Simulation summary

formula	space group	system	method	remark	result	expt.
ordered Fe3Ge0.5Si0.5	P4/mmm	-	RPBE	-	DOS near E_F (about ±0.2 eV) 0.718 states/eV per atom; spin polarization near E_F -58.88 %; maximum spin magnetic moment on a single atom 2.190 μ_B	-
CaMnS3	P6_3mc	-	r2SCAN	doubtful	DOS near E_F (about ±0.2 eV) 0.100 states/eV per atom; spin polarization near E_F 9.83 %	-
C15 Be2Ta	-	at 9 GPa	PW91	-	DOS near E_F (about ±0.2 eV) 0.653 states/eV per atom	-
Hf3NiSi4	Pm	on the lattice of Ti3NiSi4	PBEsol	-	DOS near E_F (about ±0.2 eV) 0.403 states/eV per atom	-
FePtNi2	P4mm	-	PBE	-	DOS near E_F (about ±0.2 eV) 1.190 states/eV per atom; average band velocity magnitude at E_F 2.890 10⁵ m/s; spin polarization near E_F -63.43 %; maximum spin magnetic moment on a single atom 2.806 μ_B; unscreened plasma energy averaged over polarisation directions 5.983 eV; intraband plasma frequency ω_p (E ∥ ab) 6.510 eV	-
ordered Ga0.75Al0.25	I4/mmm	-	PBE	-	DOS near E_F (about ±0.2 eV) 0.414 states/eV per atom; average band velocity magnitude at E_F 14.28 10⁵ m/s	-
Ge2MnTe4	-	sheet	rev-vdW-DF2	-	DOS near E_F (about ±0.2 eV) 0.439 states/eV per atom; spin polarization near E_F -20.69 %; maximum spin magnetic moment on a single atom 3.067 μ_B	-
niobium(III) nitride (NbN)	P6_3mc	-	PBEsol	-	DOS near E_F (about ±0.2 eV) 0.291 states/eV per atom; average band velocity magnitude at E_F 3.267 10⁵ m/s	-
elemental sulfur (S)	R-3m	-	r2SCAN	-	DOS near E_F (about ±0.2 eV) 0.415 states/eV per atom; average band velocity magnitude at E_F 15.60 10⁵ m/s	-
TiPtSi2	P21/m	+2.25% biaxial strain in the (001) plane	r2SCAN	-	DOS near E_F (about ±0.2 eV) 0.322 states/eV per atom	-
ScMn5Sn2C2	I4/mmm	+1.5% biaxial strain in the (110) plane	PW91	-	DOS near E_F (about ±0.2 eV) 0.773 states/eV per atom; spin polarization near E_F -34.15 %; maximum spin magnetic moment on a single atom 3.320 μ_B	-
lanthanum titanium trioxide (LaTiO3)	P3m1	-	LDA	-	DOS near E_F (about ±0.2 eV) 0.639 states/eV per atom; spin polarization near E_F 63.66 %; maximum spin magnetic moment on a single atom 0.504 μ_B	LaTiO3 (orthorhombic, Pnma): ordered moment 0.45 μB (for Ti, 10 K)
IrLi3N	Pm-3m	-	r2SCAN	-	DOS near E_F (about ±0.2 eV) 0.414 states/eV per atom; spin polarization near E_F -32.87 %; maximum spin magnetic moment on a single atom 1.781 μ_B	-
C15 NaPt2	Fd-3m	at 2.5 GPa	PBEsol	-	DOS near E_F (about ±0.2 eV) 0.380 states/eV per atom	-
RhGe	P63mc	-	PBE	-	DOS near E_F (about ±0.2 eV) 0.519 states/eV per atom; total energy with respect to the Pm-3m structure 307.3 meV per atom	-
SrAg2Si2	I4/mmm	-	LDA	-	DOS near E_F (about ±0.2 eV) 0.283 states/eV per atom	-
Nb3Zr2N5	R-3m	-	LDA	-	DOS near E_F (about ±0.2 eV) 0.420 states/eV per atom	-
Hf2Au	I4/mmm	-0.75% uniaxial strain along [100]	PBEsol	-	DOS near E_F (about ±0.2 eV) 0.357 states/eV per atom; average band velocity magnitude at E_F 5.007 10⁵ m/s; strain energy 0.467 meV per atom; uniaxial normal stress (compression negative) -1.054 GPa	-
Ni3Sn2Sb2	Cm	-	PBE	-	DOS near E_F (about ±0.2 eV) 0.415 states/eV per atom	-
TaAg	Cmmm	on the lattice of WAg	PBE	-	DOS near E_F (about ±0.2 eV) 0.673 states/eV per atom; average band velocity magnitude at E_F 5.860 10⁵ m/s	-
PtPdSnSi	Pmc2_1	on the lattice of PtPdGeSi	WC	-	DOS near E_F (about ±0.2 eV) 0.204 states/eV per atom	-
cubic perovskite SrCoO3	Pm-3m	-	r2SCAN	-	DOS near E_F (about ±0.2 eV) 0.595 states/eV per atom; spin polarization near E_F -70.37 %; maximum spin magnetic moment on a single atom 2.116 μ_B	ordered moment 2.5 μB (cubic perovskite, single crystal, for Co, high-pressure synthesis)
copper aluminum selenide (CuAlSe2)	Amm2	-	LDA	-	DOS near E_F (about ±0.2 eV) 0.200 states/eV per atom; average band velocity magnitude at E_F 8.525 10⁵ m/s	-
Hf2S	P63/mmc	at 12 GPa	r2SCAN	doubtful: the average over energy may be far from the value at the Fermi level itself, and can even change the other way	DOS near E_F (about ±0.2 eV) 0.361 states/eV per atom	-
ordered W0.5Mo0.5N	Pmm2	-3% biaxial strain in the (100) plane, other dimensions held	PBEsol	-	DOS near E_F (about ±0.2 eV) 0.468 states/eV per atom; strain energy 57.68 meV per atom; avg. in-plane stress (+ = tension) -33.19 GPa	-
TiTaNbC3	I4mm	+1% uniaxial strain along [110], other dimensions held	r2SCAN	-	DOS near E_F (about ±0.2 eV) 0.318 states/eV per atom; strain energy 2.130 meV per atom; uniaxial normal stress (compression negative) 6.409 GPa	-
NbSSe	P-6m2	+1.5% uniaxial strain along [1-100]	r2SCAN	doubtful: the differences between the cells may be largely numerical noise or rounding	DOS near E_F (about ±0.2 eV) 0.874 states/eV per atom	-
SnMoS3Te	P3m1	-	PBE+D3(BJ)	-	DOS near E_F (about ±0.2 eV) 0.416 states/eV per atom	-
InBN2	P3m1	-	r2SCAN+rVV10	-	DOS near E_F (about ±0.2 eV) 0.552 states/eV per atom; average band velocity magnitude at E_F 3.155 10⁵ m/s	-
Fe4ZnB4Si	Cmmm	spins alternating (001) planes	PW91	-	DOS near E_F (about ±0.2 eV) 0.492 states/eV per atom; maximum spin magnetic moment on a single atom 0.936 μ_B	-
SrHfSb6	Cm	-	PBEsol	-	DOS near E_F (about ±0.2 eV) 0.480 states/eV per atom	-
W2IrPt	Pmm2	-	LDA	-	DOS near E_F (about ±0.2 eV) 0.487 states/eV per atom; average band velocity magnitude at E_F 5.300 10⁵ m/s	-